Calculated properties

According to r²SCAN, Ba5As3 (0001) (space group P63/mcm) (remark: on (0001), N next to Ba, H to As and Ba) has a r²SCAN barrier height ΔE‡ for dissociating adsorbed NH3 of 0.76 eV, a r2SCAN NH3(g) dissociative chemisorption barrier of 0.17 eV and a r2SCAN saddle-point energy for NH3 dissociation of 0.17 eV.
At the r²SCAN level, TbNiIn (space group P-62m) shows a density ρ of 9.20 g/cm³, a decomposition energy (negative if stable) of 5 meV atom⁻¹ and a Fermi-level density of states of 0.93 per eV per atom.
At the r²SCAN+rVV10 level, Mg3ZnO4 (1 0 0) (space group Pm-3m) shows a surface energy of 1.21 J m⁻².
According to a learned potential, on a structure that the potential relaxed and DFT didn't, SrAl3Si (space group P4/nmm) has a volume of the MLFF-optimized structure without DFT optimization of 21.00 A^3/atom, an energy of formation ΔEf from a machine-learned interatomic potential at the geometry optimized with that potential rather than DFT of -0.265 eV per atom and a machine-learned force field energy above the hull of competing phases (MLFF-optimised geometry, not optimised by DFT) of 40 meV atom⁻¹.
At the r²SCAN level, BaLaScRuSiO3 (space group P4/nmm) shows a density ρ of 6.20 g/cm³, an atomization energy per atom of 6.34 eV per atom and a Fermi-level density of states of 0.221 per eV per atom.
At the r²SCAN level, CuMn2CrO6 (space group C2/m) shows a magnetic moment of 0.00 Bohr magnetons per atom.
At the r²SCAN level, HoPdGa2 (0 4 1) (space group Cmcm) shows a work function of 3.88 eV.
At the r²SCAN+rVV10 (on a learned potential's structures, which DFT didn't relax again where its forces were small, with any size correction from that potential's own relaxations) level, LiNdCl4 (space group I41/a) shows a Cl vacancy migration barrier along the lowest-energy path of 0.41 eV.